First-principles data

When Co₈PdPtNi₄ (space group Pm) is calculated with DFT (PBEsol), the E_form is 0.06 eV atom⁻¹. We ran DFT (PBEsol) on B substituting for N (next to 3 Hf and 3 Nb) in HfTiNbN3 (space group P3m1) (1 in 27) (remark: doubtful: the result may have an error that comes from the set-up or the analysis) and found that its mean density of states in a window of roughly ±0.4 eV centred on EF is 0.389 states/eV per atom. We ran SevenNet-0 (machine-learned potential) on Ca₂Hf₃ZrIr₄ (space group C222) and found that its G_VRH is 22.37 GPa, its VRH-averaged elastic modulus E is 63.09 GPa, its highest Gamma-point phonon wavenumber of the calculated cell is 177.6 cm^-1, its mixing energy relative to CaHf₂Ir₂ and CaZr₂Ir₂ in the I4/mmm structure is -0.221 meV per atom, its ν_VRH is 0.410 and its longitudinal sound speed in the polycrystalline material is 3.657 km s⁻¹. When a neutral V_Ti center (12-fold site) in Ti₃AlB₄ (space group Pmmm) (pure-element reservoirs, 32-atom supercell) is calculated with DFT (PBEsol), the formation enthalpy is 5.70 eV. We ran HSEsol on the (0 1 0) face of Ni₅Al (space group Pmmn) (film thickness 11.1 Å) and found that its mean density of states in a window of roughly ±0.2 eV centred on EF is 0.263 states/eV per atom, its spin polarization ratio near the Fermi energy is -30.45 % and its largest local magnetic moment (spin contribution) is 0.826 μ_B. We ran MACE-MPA-0 (machine-learned potential) on CuAl₃ (space group R-3m) and found that its E_form is -0.06 eV atom⁻¹. We ran hybrid DFT (HSE06) on the (10-10) face of CaCuBi (space group P6₃mc) (film thickness 15.9 Å) (remark: doubtful) and found that its computed min. direct gap is 0.225 eV. When Ag₅Al₇ (space group P2/m) is calculated with DFT (r2SCAN), the mean density of states in a window of roughly ±0.4 eV centred on EF is 0.325 states/eV per atom.